DFT results

[r2SCAN+SOC] Zr2Cu2GeSiP2 (P-4m2), neutral Zr interstitial, 32-atom cell, from the pure elements (remark: doubtful: it includes the strain energy of another functional's geometry): formation energy = 5.0 eV
[PET-OMat-S (machine-learned potential)] HfRh2Zn (Fm-3m, No. 225), H_{i} (q = 0) defect, supercell size: 32 atoms, reference: pure elements: formation energy = 0.5 eV
[HSE06] K6Fe2O5 (Cm, No. 8), V_{K} (q = 0) defect (4-fold site), supercell size: 26 atoms, reference: pure elements (remark: doubtful: a label or description may not fit the structure that was computed): formation energy = 1.1 eV
[rMS-RPBEl] FeRh2Al3 (P4/mmm, No. 123), V_{Rh} (q = 0) defect, supercell size: 24 atoms, reference: pure elements (remark: doubtful: it includes the strain energy of another functional's geometry): formation energy = 2.6 eV
[PET-OMAD-S (machine-learned potential)] Mg3Y2Cu (R-3m, No. 166), V_{Y} (q = 0) defect, supercell size: 24 atoms, reference: pure elements: formation energy = 1.5 eV
[vdW-DF3-opt2] KNa2Ag3P2 (R-3m, No. 166), Na_{K} (q = 0) defect, supercell size: 32 atoms, reference: pure elements (remark: doubtful: it includes the strain energy of another functional's geometry): formation energy = 0.6 eV
[r²SCAN] ordered Sn0.25Ge0.75 (P3m1, No. 156), Sn_{Ge} (q = 0) defect (site 2 of 6), 32-site supercell, μ_Sn at the Sn-rich limit: formation energy = 0.2 eV
[OFR2] GaAl2N2P (P1, No. 1), V_{P} (q = 0) defect (next to 3 Al and 1 Ga), supercell size: 24 atoms, reference: pure elements (remark: doubtful: it includes the strain energy of another functional's geometry): formation energy = 2.1 eV